First-principles data

formula; symmetry; system; functional; remark; ⟨v_F⟩ [×10⁵ m/s]
Ni3P-type Ta3Ge; -; r2SCAN structure; DFT-PBEsol; -; 1.78
Pt2Sn3; No. 194; r2SCAN structure; r2SCAN + SOC; -; 8.96
YCoGe2; No. 63; r2SCAN structure, axes c < a < b; DFT-r2SCAN; -; 5.97
ZrNiP2; No. 129; r2SCAN structure; r2SCAN + SOC; -; 6.19
HfSn; No. 198; r2SCAN structure; DFT-HSE06; the lattice has imaginary phonons at 295 K in one or more functionals; 4.01
C40 NbSi2; P6222; r2SCAN structure; LAK; -; 5.06
YCu2Si2; No. 139; r2SCAN structure; DFT-HSE06; -; 9.51
Y2Zn17; No. 166; r2SCAN structure; LAK; -; 7.96